DFT results

GaInSb2 (space group C2) by DFT (PBEsol) → bulk modulus 47 GPa
AsP, (11-20) film, about 9 Å thick, with Sb for the outermost As by r2SCAN meta-GGA → work function 4.5 eV
AlInO3 (space group R3c) by DFT (PBE) → volume 11 Å³/atom
Ni2CaAs2(100) slab (space group I4/mmm), 8.2 Å thick layer by PW91 → density of states within about 0.2 eV of the Fermi level 0.602 states/eV per atom
InGa2SbBi2 (space group P3m1), substitutional Si on the Ga site (next to 4 Bi), 1 out of 8 by DFT-LDA → substitution energy 1.1 eV
Al3PAsSb(010) slab (space group Imm2), 6.2 Å thick layer by HSE06 hybrid DFT → theoretical band gap 0.4 eV
B6N5P (space group R3), neutral vacant B site (site 4 of 4), 48-atom supercell by r2SCAN meta-GGA → mean outward shift of the defect site's first shell of neighbours 0.294 Å, largest shift of a host atom 0.318 Å
SiGe(010) slab (space group Ama2), 11.1 Å thick hydrogen-passivated film by r2SCAN meta-GGA → distance between the film's outermost nuclei other than H 9.645 Å, shortest distance between two atoms other than H 2.345 Å